With HSE06, we obtain for triclinic K₄PdP₂S₈ (space group P1̄, no. 2) a formation energy of -0.96 eV per atom.